Calculated properties

PBEsol predicts that Sn3As2S6(10-11) in P-3, #147 (8.8 Å thick) has an electron affinity of 3.76 eV.

HSE12s gives a thin (001)-oriented layer of Sc3GeS2 (around 11 Å thick, {110} surface in the parent cubic setting, substitutional Ga on the outermost Sc sites) a density of states within about 0.2 eV of the Fermi level of 0.270 states/eV per atom.

r2SCAN predicts that the (100) surface of VO2 in I4/m (15.0 Å film) has a density of states within about 0.2 eV of the Fermi level of 0.402 states/eV per atom, a spin polarisation near the Fermi level of 100 % and a largest spin moment on one atom of 1.104 μB.

r2SCAN predicts that a substitutional S impurity at the P site (site 2 of 2) in Ga3NP2 in R3, #146 (1 out of 8) has a lattice constant a of 6.327 Å, a lattice constant c of 17.82 Å, a mean distance from the doped site to its 4 nearest neighbours of 2.463 Å and a change in volume per atom of 1.239 %.

PBEsol gives a neutral native Sr interstitial in strontium aluminum arsenide (SrAl2As2) in P6_3/mmc, #194 (calculated in a cell of 40 atoms) a largest shift of a host atom of 1.214 Å.

PET-OMAD-S+D3(BJ) (machine-learned potential) predicts that a neutral Se vacancy (site 3 of 6) in HgZn5Se6 in P1 (24-atom cell, from the pure elements) has a defect formation energy of 1.67 eV.

optPBE-vdW gives a (10-11)-oriented surface of Pd2AuSn4 intermetallic in R-3m, #166 (7.5 Å thick) a calculated band gap of 0.00 eV.

r2SCAN+rVV10+SOC gives a (1 0 0)-oriented surface of Ca2MgPt2 intermetallic in Immm, #71 (4.3 Å thick) a work function of 3.30 eV.

LDA predicts that a substitutional Bi impurity at the Ge site in Y4SiGeS2 in I-4m2, #119 (1 out of 4) has a density of states within about 0.4 eV of the Fermi level of 0.218 states/eV per atom.

r2SCAN gives HfZrAg2 intermetallic in P4mm, #99 an energy of formation of -0.12 eV/atom.

r2SCAN gives the (001) surface of Ti3Cr2N5 in Immm (21.9 Å film) a net moment of 0.48 μB/atom.

r2SCAN predicts that the (11-20) surface of MgLaNi2P2 in P-3m1 (7.9 Å film) has a density of states within about 0.2 eV of the Fermi level of 0.571 states/eV per atom.

r2SCAN gives Ba2SeH2(10-11) in P-3m1, #164 (13.9 Å thick) an ionization energy of 3.01 eV.

PBEsol gives a (1 1 0)-oriented surface of rhodium zinc boride (Rh2ZnB) in Cmcm, #63 (8.4 Å thick) a density of states within about 0.2 eV of the Fermi level of 0.439 states/eV per atom.

HSE12s gives the (001) surface of GdVO4 in I41/a (11.3 Å film) an electron affinity of 3.91 eV.

r2SCAN predicts that a neutral Ir antisite on the Y site in yttrium iridium silicide (YIr2Si2) in P4/nmm, #129 (calculated in a cell of 30 atoms) has a density of states within about 0.4 eV of the Fermi level of 0.427 states/eV per atom.